Relaxed structures from a DFT study of the gas-phase ligand exchange Ir(Me-amd)(CO)2 + SiH2Cl2 → IrCl(CO)2 + SiH2ClN(C(CH3)(NCH3))(CH3); Me-amd: N,N'-dimethylacetamidinate

They can include metastable forms and fragments. Learned potentials proposed many of the starting structures.

The products' complex (6 C, 2 Cl, 11 H, 1 Ir, 2 N, 2 O and 1 Si atoms, singlet), relaxed in ωB97X-D3(BJ):
25
pbc="F F F"
Ir -0.84 1.474 1.196
C -0.929 -2.111 -1.254
H -0.874 -2.759 -0.368
H -0.419 -2.582 -2.109
H -1.991 -2.008 -1.513
N -0.39 -0.783 -0.94
C 0.7 -0.686 -0.132
C 1.702 -1.809 -0.124
H 1.555 -2.497 -0.963
H 1.614 -2.368 0.821
H 2.723 -1.408 -0.178
N 0.841 0.353 0.633
C 2.052 0.525 1.432
H 2.036 1.522 1.888
H 2.966 0.439 0.824
H 2.09 -0.218 2.245
C -2.404 2.341 1.747
O -3.369 2.851 2.078
C -0.088 3.05 0.584
O 0.393 4.02 0.206
Cl -1.547 0.004 -3.592
Si -1.223 0.61 -1.619
H -0.318 1.755 -1.773
H -2.589 0.829 -1.124
Cl -1.691 -0.545 2.035

The reactants' complex (6 C, 2 Cl, 11 H, 1 Ir, 2 N, 2 O and 1 Si atoms, singlet), relaxed in ωB97X-D3(BJ):
25
pbc="F F F"
Ir -0.407 0 -1.751
C -2.141 -1.791 0.422
H -1.947 -2.851 0.181
H -3.061 -1.49 -0.099
H -2.33 -1.706 1.504
N -1.061 -0.928 -0.003
C 0.112 -0.815 0.591
C 0.563 -1.534 1.823
H 0.939 -0.806 2.557
H 1.39 -2.217 1.572
H -0.249 -2.117 2.275
N 0.874 0.053 -0.095
C 2.313 0.115 0.059
H 2.684 1.026 -0.433
H 2.605 0.17 1.12
H 2.819 -0.75 -0.404
C -1.803 -0.281 -2.944
O -2.683 -0.483 -3.652
C 0.567 0.903 -3.049
O 1.204 1.462 -3.822
Cl -0.834 4.58 0.899
Si -0.084 2.676 0.685
H 0.891 2.755 -0.41
H -1.242 1.792 0.524
Cl 0.88 2.235 2.449
